First-principles data

Ac2H5 in I41/amd / HSE06 hybrid DFT / computed band gap including spin-orbit coupling: 0.00 eV
YAl₂CmO₆ in Imm2, #44 / r2SCAN meta-GGA / computed band gap including spin-orbit coupling: 3.31 eV
Al₃Pt₇ in C2/m, #12 / r2SCAN meta-GGA / computed band gap including spin-orbit coupling: 0.00 eV
MnPt₅Zn₂ in I4/mmm, #139 / r2SCAN meta-GGA / computed band gap including spin-orbit coupling: 0.00 eV